Computed values

When the reaction O-Fe(C5H5)* + HCOOH → O-Fe(O2CH)* + CpH (co-reactant's ligand exchange; following O-H* + FeCp2 → O-Fe(C5H5)* + CpH; the grafted Fe is bonded to one O and one OH of the surface) on low-cristobalite SiO2(101) with 4.9 single silanol groups per square nanometre (1.63 nm² cell) is calculated with rev-vdW-DF2//r2SCAN+rVV10 (remark: not checked against measurements), the adsorption energy before reaction (negative if bound) is -0.72 eV, the reaction energy (from the separated reactants to the separated products) is -0.14 eV, the reaction energy (from the separated reactants to the adsorbed products, before desorption) is -0.87 eV and the desorption energy of the gaseous product is 0.73 eV. We ran rev-vdW-DF2//r2SCAN+rVV10 on the reaction O-H* + Ti(NMe2)4 → O-Ti(NMe2)3* + HNMe2 (first ligand exchange) on Ge(100)-(2×1), with one OH and one H on each dimer, and every OH on the same side of the row (1.28 nm² cell) (remark: not checked against measurements) and found that its adsorption energy before reaction (negative if bound) is -0.90 eV, its reaction energy (from the separated reactants to the separated products) is -1.30 eV, its reaction energy (from the separated reactants to the adsorbed products, before desorption) is -1.36 eV and its desorption energy of the gaseous product is 0.07 eV. We ran r2SCAN+rVV10 on the etch step (*Si)3Si(OCH3) + H2O(g) → (*Si)2Si(OCH3)(OH) + *SiH (H2O breaking the Si-Si back bond) on Si(111), with one H on each top Si atom (1.15 nm² cell) (remark: not checked against measurements) and found that its adsorption energy before reaction (negative if bound) is -0.29 eV and its reaction energy (from the separated reactants to the product) is -0.09 eV.